* SiO2 in the amorphous state, one Xe atom, at one cell's lowest site, centred 3.23 Å from the nearest atom of the undisturbed glass, closest contact Xe to O 3.31 Å: rev-vdW-DF2 on r2SCAN+rVV10 geometries (remark: not checked against measurements; a learned potential made the glass) insertion energy (from the gas phase, negative when bound) -0.22 eV
* substitutional Ge on one Al site 2.9 Å below the Al-terminated NiAl(100) surface: rev-vdW-DF2 height h of Ge above the top atoms of the bare surface -2.86 Å, Δr(Ge) relative to the lattice site 0.01 Å, distance between Ge and the closest Ni atom 2.48 Å, distance between Ge and the closest Al atom 2.90 Å, Bader net atomic charge Q(Ge) -0.07 e, largest atomic displacement in the host lattice 0.05 Å